DFT results

Within r²SCAN+rVV10, a free-standing (100) film of 6 cation layers cut from polar orthorhombic (Pca21) Hf0.5Zr0.5O2 (polar axis c, Hf and Zr in alternate planes, 1×2 cell, bare, doped with 1 Mg for Hf and 1 O vacancy per 51 Å² cell, dopants in the second cation layer at the face with the lower vacuum level before doping) (remark: not checked against measurements) is found to have a mean effective co-ordination number of magnesium of 4.8, an average bond length d_avg at the Mg site of 2.001 Å, an average q_Bader(Mg) of 1.68 e, a minimum distance between Mg and the oxygen vacancy of 2.19 Å and a mean change of the bond vectors well away from the dopants of 0.06 Å.